Calculated properties

When a N3≡Ga• dangling bond near the Al2O3/Al0.25Ga0.75N(0001) interface (0.9 Å into the Al0.25Ga0.75N from interface 1, the Ga face, (0001), of Al0.25Ga0.75N against Al2O3, total charge 0, reaction: Ga-H + NH3 → Ga-NH2 + H2) is calculated with r2SCAN+rVV10 (remark: one path at one site in one model; an end point may not be fully relaxed; not checked against measurements), the forward barrier is 0.75 eV, the reverse barrier is 0.74 eV and the reaction energy (final less initial state) is 0.01 eV. We ran r2SCAN+rVV10 on V_O near the SiO2/Si(110) interface (5.0 Å into the amorphous SiO2 from interface 1, total charge 0, reaction: Si-Si + a free H atom → Si• + H-Si, or a bridge of H) (remark: one path at one site in one model; not checked against measurements) and found that its forward barrier is 0.95 eV, its reverse barrier is 2.41 eV and its reaction energy (final less initial state) is -1.46 eV. We ran r2SCAN+rVV10 on an In DB (neighbors: 2 P, 1 O) near the Al2O3/InP(001) interface (In-terminated InP) (0.4 Å into the InP from interface 2, the lower cation-terminated (001) face of InP against Al2O3, total charge 0, reaction: In• + HCl → In-Cl + H) (remark: one path at one site in one model; the released atom ends up bonded, not free; may include a change elsewhere in the stack; not checked against measurements) and found that its forward barrier is 0.20 eV, its reverse barrier is 1.62 eV and its reaction energy (final less initial state) is -1.42 eV. We ran r2SCAN+rVV10 on an S vacancy near the interface of a-HfO2 on ML WS2 (1.5 Å into the monolayer WS2 from interface 2, total charge +1, reaction: H in the S vacancy → the vacancy + H on a nearby anion) (remark: one path at one site in one model; not checked against measurements) and found that its forward barrier is 1.86 eV. We ran DFT-HSE06 on a Si dangling bond with three Si back-bonds in the near-interface region of Si(001) covered by HfO2 (0.7 Å into the Si from interface 2, the lower (001) face of Si against HfO2, total charge 0, reaction: Si-F + H2O → Si-OH + HF) (remark: one path at one site in one model; an end point may not be fully relaxed; more than one step, with one saddle converged; the path dips below its start; not checked against measurements) and found that its forward barrier is 0.73 eV. We ran RPBE on a Si dangling-bond site (neighbours: two C, one O) near the SiO2-on-3C-SiC(001) interface (0.8 Å into the 3C-SiC from interface 2, total charge 0, reaction: Si• + H2 → Si-H + H) (remark: one path at one site in one model; the same calculation in HSE06 missed its lab check) and found that its forward barrier is 1.57 eV, its reverse barrier is 0.12 eV and its reaction energy (final less initial state) is 1.45 eV. We ran DFT-r2SCAN on a regular Si-O bond near the interface of amorphous Y2O3 on amorphous SiO2 (0.7 Å into the amorphous SiO2 from interface 1, total charge 0, reaction: among the atoms of Si-O + a free H atom, a step that breaks Y-O, Y-O and Si-O and forms Y-O, Y-O, Y-O and O-H) (remark: one path at one site in one model; a more direct path may be much lower; an end point may not be fully relaxed; may include a change elsewhere in the stack; not checked against measurements) and found that its forward barrier is 1.04 eV and its reverse barrier is 1.54 eV. When a regular Ge-Ge bond near the interface of GeO2 on Ge(001) (model 2) (0.0 Å into the Ge from interface 1, total charge 0, reaction: Ge-Ge + H2 → Ge-H + H-Ge) is calculated with DFT-r2SCAN (remark: one path at one site in one model; not checked against measurements), the forward barrier is 2.13 eV, the reverse barrier is 1.59 eV and the reaction energy (final less initial state) is 0.54 eV. When a near-interface N dangling bond with two Si back bonds for Si3N4 on polar-oriented Al0.25Ga0.75N (4.8 Å into the amorphous Si3N4 from interface 2, the N face, (000-1), of Al0.25Ga0.75N against Si3N4, total charge 0, reaction: N-H + H′2 → N-H′ + HH′) is calculated with r2SCAN+rVV10 (remark: one path at one site in one model; more than one step, with one saddle converged; HSE06 and r2SCAN have different tops; not checked against measurements), the forward barrier is 1.65 eV and the reverse barrier is 1.65 eV. We ran DFT-r2SCAN on the Si dangling bond with one back bond each to Ge, O and Si near the SiO2/Si0.5Ge0.5(001) interface (Si0.5Ge0.5 strained to Si) (0.7 Å into the Si0.5Ge0.5 from interface 2, total charge 0, reaction: Si-H → H in one of that atom's back bonds) (remark: one path at one site in one model; the same calculation in HSE06 missed its lab check) and found that its forward barrier is 1.83 eV, its reverse barrier is 0.04 eV and its reaction energy (final less initial state) is 1.79 eV. When an As3≡Ga• dangling bond near the Al2O3/In0.5Ga0.5As(110) interface (0.8 Å into the In0.5Ga0.5As from interface 2, the lower (110) face of In0.5Ga0.5As against Al2O3, total charge 0, reaction: Ga-H → bare Ga + H in a nearby bond) is calculated with DFT-r2SCAN (remark: one path at one site in one model; the bonds that change differ from those named; not checked against measurements), the forward barrier is 1.43 eV. When a near-interface Si dangling bond backed by three O, SiO2 on Si0.75Ge0.25(001) strained to Si (3.6 Å into the amorphous SiO2 from interface 2, total charge 0, reaction: Si• + H2S → Si-SH + H) is calculated with LC-ωPBE (remark: one path at one site in one model; not checked against measurements), the forward barrier is 0.27 eV, the reverse barrier is 0.25 eV and the reaction energy (final less initial state) is 0.02 eV. We ran DFT-HSE06 on an interfacial As dangling bond (two Ga and one As back-bond) in Al2O3 on As-terminated GaAs(001) (1.2 Å into the GaAs from interface 1, the upper As-terminated (001) face of GaAs against Al2O3, total charge -1, reaction: As-H + H in a bond of the channel → bare As + H2) (remark: one path at one site in one model; the bonds that change differ from those named; more than one step, with one saddle converged; not checked against measurements) and found that its forward barrier is 1.36 eV and its reverse barrier is 1.27 eV. We ran DFT-r2SCAN on a Ge dangling bond with three Ge back-bonds in the near-interface region of Ge(001) covered by HfO2 (0.7 Å into the Ge from interface 2, the lower (001) face of Ge against HfO2, total charge 0, reaction: among the atoms of Ge• + HCl, a step that breaks Ge-Ge, Hf-O and O-H and forms Ge-H and Hf-Cl) (remark: one path at one site in one model; a more direct path may be much lower; the start was held apart, and is no minimum; more than one step, with one saddle converged; not checked against measurements) and found that its forward barrier is 1.90 eV. We ran DFT-r2SCAN on an O vacancy near the o-HfO2(100)/a-SiO2 interface (5.0 Å into the amorphous SiO2 from interface 1, total charge 0, reaction: Si-Si + H2O → Si-OH + H-Si) (remark: one path at one site in one model; may include a change elsewhere in the stack; the start differs between HSE06 and r2SCAN; not checked against measurements) and found that its forward barrier is 1.28 eV. When a near-interface Ga dangling bond with three N back-bonds at SiO2 on both polar faces of Al0.25Ga0.75N (0.6 Å into the Al0.25Ga0.75N from interface 1, the metal face, (0001), of Al0.25Ga0.75N against SiO2, total charge 0, reaction: among the atoms of Ga• + NH3, a step that breaks N-H and forms Ga-H) is calculated with HISS (remark: one path at one site in one model; a more direct path may be much lower; not checked against measurements), the forward barrier is 1.46 eV and the reverse barrier is 0.09 eV. When an O vacancy near the interface of SiO2 on the polar faces of GaN (1.1 Å into the amorphous SiO2 from interface 2, the N face, (000-1), of GaN against SiO2, total charge 0, reaction: Si-Si + HF → Si-F + H-Si) is calculated with DFT-r2SCAN (remark: one path at one site in one model; more than one step, with one saddle converged; not checked against measurements), the forward barrier is 1.87 eV and the reverse barrier is 1.88 eV. When a threefold-coordinated Ge with a dangling bond, bonded to two Ge and one Si, near the interface of SiO2 on strain-relaxed Si0.25Ge0.75(001) (0.5 Å into the Si0.25Ge0.75 from interface 2, total charge 0, reaction: Ge• + HCl → Ge-Cl + H) is calculated with HISS (remark: one path at one site in one model; a route with other bond changes is lower; not checked against measurements), the forward barrier is 1.33 eV and the reverse barrier is 0.19 eV. When a Si dangling bond (backed by three Si) near the interface of HfSiO4 on Si(001) (0.6 Å into the Si from interface 1, the upper (001) face of Si against HfSiO4, total charge 0, reaction: Si-H + HCl → Si-Cl + H2) is calculated with DFT-HSE06 (remark: one path at one site in one model; not checked against measurements), the forward barrier is 0.45 eV, the reverse barrier is 1.20 eV and the reaction energy (final less initial state) is -0.75 eV. When near-interface oxygen vacancy in a-HfO2/a-InGaZnO4 (6.7 Å into the amorphous InGaZnO4 from interface 2, total charge +1, reaction: H in the O vacancy → the vacancy + H on a nearby anion) is calculated with DFT-r2SCAN (remark: one path at one site in one model; a route with other bond changes is lower; not checked against measurements), the forward barrier is 1.48 eV and the reverse barrier is 0.84 eV. We ran HISS on a N3≡Si• dangling bond near the Si3N4/GaN(1-100) interface (4.5 Å into the amorphous Si3N4 from interface 1, total charge 0, reaction: Si• + H2 → Si-H + H) (remark: one path at one site in one model; the released atom ends up bonded, not free; not checked against measurements) and found that its forward barrier is 0.54 eV. When a Si dangling bond with three Si back-bonds in the near-interface region of Si(001) covered by Al2O3 (0.9 Å into the Si from interface 1, the upper (001) face of Si against Al2O3, total charge 0, reaction: Si-H + NH3 → Si-NH2 + H2) is calculated with HISS (remark: one path at one site in one model; an end point may not be fully relaxed; more than one step, with one saddle converged; the path dips below its start; not checked against measurements), the forward barrier is 1.00 eV. When near-interface oxygen vacancy in a-Al2O3/a-SiO2 (0.9 Å into the amorphous SiO2 from interface 1, total charge +1, reaction: Si-H-Si → Si-Si + H on a nearby anion) is calculated with DFT-HSE06 (remark: one path at one site in one model; not checked against measurements), the forward barrier is 1.23 eV, the reverse barrier is 1.20 eV and the reaction energy (final less initial state) is 0.03 eV. We ran HISS on an As3≡Ga• dangling bond near the HfO2/GaAs(110) interface (1.0 Å into the GaAs from interface 2, the lower (110) face of GaAs against HfO2, total charge 0, reaction: Ga• + HCl → Ga-Cl + H) (remark: one path at one site in one model; the released atom ends up bonded, not free; an end point may not be fully relaxed; not checked against measurements) and found that its forward barrier is 0.49 eV, its reverse barrier is 1.58 eV and its reaction energy (final less initial state) is -1.09 eV.